DFT results

Q: What does DFT (r2SCAN) give for the neutral V_As defect (site 2 of 5) in trigonal ordered InP0.375As0.625 [P3m1] (48-site supercell)?
A: The mean radial displacement of the defect's first coordination shell (positive outward) is -0.360 angstrom and the largest displacement of a host atom is 0.366 angstrom.

Q: What does DFT (r2SCAN) give for the neutral V_Ca defect in monoclinic CaSb3 [C2/m] (32-site supercell)?
A: The mean radial displacement of the defect's first coordination shell (positive outward) is -0.034 angstrom and the largest displacement of a host atom is 0.227 angstrom.

Task: estimate the DFT (r2SCAN) result for the neutral V_Mn defect in monoclinic MnLi2F5 [C2/c] (32-site supercell).
Answer: mean radial displacement of the defect's first coordination shell (positive outward) 0.146 angstrom and largest displacement of a host atom 1.637 angstrom

Q: What does DFT (r2SCAN) give for the neutral V_P defect in tetragonal Ir2BaBP [I4mm] (25-site supercell)?
A: The mean radial displacement of the defect's first coordination shell (positive outward) is 0.001 angstrom and the largest displacement of a host atom is 0.088 angstrom.

Task: estimate the DFT (r2SCAN) result for a neutral Ti vacancy in MgTi2Rh3 [P4/mmm] (24-atom cell).
Answer: mean radial displacement of the defect's first coordination shell (positive outward) 0.004 angstrom and largest displacement of a host atom 0.084 angstrom

Q: What does DFT (r2SCAN) give for the neutral V_W defect in D022 Ni3W (36-site supercell)?
A: The mean radial displacement of the defect's first coordination shell (positive outward) is -0.016 angstrom and the largest displacement of a host atom is 0.084 angstrom.

Task: estimate the DFT (r2SCAN) result for a neutral Sc vacancy in Na2YScSe4 [P2/m] (32-atom cell).
Answer: mean radial displacement of the defect's first coordination shell (positive outward) 0.125 angstrom and largest displacement of a host atom 0.145 angstrom

Task: estimate the r2SCAN+D3(BJ) result for the neutral Te_V defect in triclinic Pt2VS4Te2 [P-1] (36-site supercell).
Answer: mean radial displacement of the defect's first coordination shell (positive outward) 0.178 angstrom and largest displacement of a host atom 0.362 angstrom